We ran r²SCAN on BiTiNbO6 [P1, #1] (remark: signs depend on the cell's orientation) and found that its Pockels coefficient (r31) is -1.03 pm/V, its Pockels coefficient (r61) is 0.84 pm/V, its Pockels coefficient (r21) is 0.47 pm/V, its Pockels coefficient (r33) is -0.31 pm/V, its Pockels coefficient (r11) is -0.10 pm/V and its Pockels coefficient (r41) is -0.02 pm/V.
When free carriers (electrons) in YCuSnS3 [P21/m, #11] is calculated with r2SCAN + SOC, the highest power factor over relaxation time (300 K) is 10 ×10¹⁰ W/(m K² s), the highest power factor over relaxation time (600 K) is 27 ×10¹⁰ W/(m K² s) and the highest power factor over relaxation time (900 K) is 43 ×10¹⁰ W/(m K² s).
We ran r2SCAN+U on AgCoInF6 [P-31c, #163] (for T = 300 K) and found that its cubic forces at classical thermal displacements percent of harmonic is 23, its four phonon percent of heat carrying phonons scattering is 17 and its tunnelling percent of conductivity is 25.
We ran r²SCAN on BaCaFeN2 [C2/m, #12] and found that its isochoric specific heat at 298 K is 0.403 J/(g K).
When SmMgGa [P-62m, #189] is calculated with r2SCAN + SOC (remark: The undoped crystal's own electrons and holes change the coefficient by 10 μV/K or more up to 10²⁰ per cm³ at 300 K, up to 10²¹ at 600 K and up to 10²¹ at 900 K, and the second set's often at heavier doping and lower temperature too. Those values, of which some even have their sign reversed, hang on the overlap, and on giving electrons and holes the same relaxation time. r2SCAN can close a real gap. In the DFT code and without spin-orbit coupling, HSE06 gives these bands no gap), the undoped Seebeck coefficient with scattering by density of states (300 K) is 14 μV/K, the undoped Seebeck coefficient with scattering by density of states (600 K) is 11 μV/K and the undoped Seebeck coefficient with scattering by density of states (900 K) is 4 μV/K.
When W3MoSe4S4 [P3m1, #156] (for T = 300 K) is calculated with r2SCAN+rVV10, the frequency below which heat is carried (50%) is 89 cm-1 and the frequency below which heat is carried (90%) is 133 cm-1.
We ran r²SCAN on Ni2AuSn4 [R-3m] and found that its plasma energy is 5.8 eV, its root mean square Fermi speed is 0.84 ×10⁶ m/s, its states of both spins at Fermi level is 0.36 per eV per atom, its electron phonon coupling lambda is 0.28, its transport electron phonon coupling is 0.29 and its phonon energy below which half of the transport coupling lies is 14 meV.
When Mn(SO4)F [C2/c] is calculated with r2SCAN+U, the magnetic moment is 0.00 μB per atom.
We ran HSE06 on Ba3TiSn2O9 [P-3m1] and found that its electronic permittivity is 4.41, its refractive index is 2.10, its birefringence is 0.006, its reflectance below the gap is 0.126 and its electronic polarisability is 26.0 Å³ per formula unit.
We ran r²SCAN on Sc6TeO12 [R-3, #148] and found that its strongest Raman line is 756 cm-1, its strongest Raman line percent of area is 22, its strongest Raman line efficiency is 150 ×10⁻⁹ per cm per sr, its total Raman efficiency is 690 ×10⁻⁹ per cm per sr and its mean electronic permittivity is 4.34.
We ran r2SCAN+U on MgCoP4O12 [C2/c, #15] and found that its rms displacement at 298 K (Mg, a) is 0.082 Å, its rms displacement at 298 K (Mg, b) is 0.076 Å, its rms displacement at 298 K (Mg, c) is 0.083 Å, its rms displacement at 298 K (Co, a) is 0.077 Å, its rms displacement at 298 K (Co, b) is 0.078 Å and its rms displacement at 298 K (Co, c) is 0.073 Å.
We ran HSE06 + SOC on BaAg2GeSeS3 [P1] and found that its undoped Seebeck coefficient (900 K) is -141 μV/K.
We ran r2SCAN + SOC on mobile holes (h⁺) in orthorhombic silver tantalate and found that its Seebeck coefficient at 600 K (doping 1e+18 per cm³) is 822 μV/K, its Seebeck coefficient at 600 K (doping 1e+19 per cm³) is 624 μV/K, its Seebeck coefficient at 600 K (doping 1e+20 per cm³) is 428 μV/K and its Seebeck coefficient at 600 K (doping 1e+21 per cm³) is 243 μV/K.
When mobile holes (h⁺) in HgVO3 [P-1, #2] is calculated with r2SCAN + SOC, the Seebeck coefficient at 600 K (doping 1e+18 per cm³) is 665 μV/K, the Seebeck coefficient at 600 K (doping 1e+19 per cm³) is 466 μV/K, the Seebeck coefficient at 600 K (doping 1e+20 per cm³) is 269 μV/K and the Seebeck coefficient at 600 K (doping 1e+21 per cm³) is 90 μV/K.
When free carriers (electrons) in CoSbP [P21/c, #14] is calculated with r2SCAN + SOC (remark: The undoped crystal's own electrons and holes change the coefficient by 10 μV/K or more up to 10¹⁸ per cm³ at 300 K, up to 10²⁰ at 600 K and up to 10²⁰ at 900 K, and the second set's often at heavier doping and lower temperature too. Those values, of which some even have their sign reversed, hang on the gap, and on giving electrons and holes the same relaxation time. r2SCAN usually makes a gap too narrow. HSE06 gives these bands a gap of 0.28 eV), the highest power factor over relaxation time (300 K) is 25 ×10¹⁰ W/(m K² s), the highest power factor over relaxation time (600 K) is 65 ×10¹⁰ W/(m K² s) and the highest power factor over relaxation time (900 K) is 93 ×10¹⁰ W/(m K² s).
When mobile holes (h⁺) in α-cesium bifluoride [I4/mcm, #140] is calculated with r2SCAN + SOC, the Seebeck coefficient at 300 K (doping 1e+18 per cm³) is 701 μV/K, the Seebeck coefficient at 300 K (doping 1e+19 per cm³) is 504 μV/K, the Seebeck coefficient at 300 K (doping 1e+20 per cm³) is 314 μV/K and the Seebeck coefficient at 300 K (doping 1e+21 per cm³) is 164 μV/K.